First-principles data

Pd₆SiGe₂ (P3) by PBE → density of states within about 0.4 eV of the Fermi level 0.233 states/eV per atom, energy of mixing from Pd2Si and Pd2Ge in the P31m structure 5.042 meV/atom
AuScGe (P6₃mc) by r2SCAN (remark: doubtful) → density of states within about 0.4 eV of the Fermi level 0.186 states/eV per atom
WTaTeS₃, nanosheet by LDA+SOC → density of states within about 0.4 eV of the Fermi level 0.466 states/eV per atom
Sn₃HfSe₈ (R3̄m), N at the Se position (next to 3 Sn), sublattice concentration 1/16 by PBEsol (remark: doubtful) → density of states within about 0.4 eV of the Fermi level 0.281 states/eV per atom
MoNbSSe₃ (P3m1), P at the S position, sublattice concentration 1/4 by r2SCAN → density of states within about 0.4 eV of the Fermi level 0.326 states/eV per atom
ordered Hf₀.₂₅Zr₀.₇₅N (Imm2) by r2SCAN+SOC → density of states within about 0.4 eV of the Fermi level 0.249 states/eV per atom
MoTiTe₄ (P6̄m2), biaxially strained by +1.5% in the (0001) plane by rev-vdW-DF2 → density of states within about 0.4 eV of the Fermi level 0.399 states/eV per atom
Sn₂Ta₂Se₅S₃, nanosheet by r2SCAN → density of states within about 0.4 eV of the Fermi level 0.327 states/eV per atom, energy of mixing from TaSnS4 and TaSnSe4 as such sheets -5.554 meV/atom
Mo₃TaS₈ (P6̄m2) by vdW-DF-cx (remark: doubtful) → density of states within about 0.4 eV of the Fermi level 0.174 states/eV per atom
Al₄CoRhRu₂ (P4/mmm), Mo at the Ru position, 12.5% Mo doping by revPBE → density of states within about 0.4 eV of the Fermi level 0.485 states/eV per atom, spin polarisation near the Fermi level -4.05 %, net spin moment of the cell 2.895 μB, largest spin moment on one atom 1.278 μB
RuBiO₃ (R3c) by LDA (remark: doubtful) → density of states within about 0.4 eV of the Fermi level 0.632 states/eV per atom
copper monotelluride (CuTe), Cl at the Te position in a sheet, 12.5% Cl doping by PBE → density of states within about 0.4 eV of the Fermi level 0.341 states/eV per atom